Simulation summary

At the GGA-PBEsol level, Hf4AgCu (space group C2/m) (-2% uniaxial strain along [001]) shows an electronic DOS in a window of about ±0.2 eV centered on the Fermi energy of 0.478 states/eV per atom, a strain energy per atom of 3.083 meV atom⁻¹ and a uniaxial stress (+ tensile, − compressive) of -2.659 GPa.

According to GGA-PBE, a 2D slab of GeIn2S2Te2 (in the unit cell of GeBi2S2Te2) has an electronic DOS in a window of about ±0.2 eV centered on the Fermi energy of 0.279 states/eV per atom.

According to GGA-PBEsol, AuNiB (gold nickel boride) (space group Pmn21) has an electronic DOS in a window of about ±0.2 eV centered on the Fermi energy of 0.182 states/eV per atom.

According to r²SCAN, HfNbCN (space group P4/mmm) has an electronic DOS in a window of about ±0.2 eV centered on the Fermi energy of 0.340 states/eV per atom and an average Fermi velocity of 8.513 10⁵ m/s.

According to GGA-PBEsol, intermetallic RuCuAl4 (space group Cmmm) has an electronic DOS in a window of about ±0.2 eV centered on the Fermi energy of 0.315 states/eV per atom.

At the TPSS level, InBN2 (space group P-6m2) shows an electronic DOS in a window of about ±0.2 eV centered on the Fermi energy of 0.119 states/eV per atom.

At the r2SCAN+rVV10 level, V3NbC4 (space group Cmmm) shows an electronic DOS in a window of about ±0.2 eV centered on the Fermi energy of 0.473 states/eV per atom.

According to r²SCAN, MnP-type PtGe has an electronic DOS in a window of about ±0.2 eV centered on the Fermi energy of 0.234 states/eV per atom.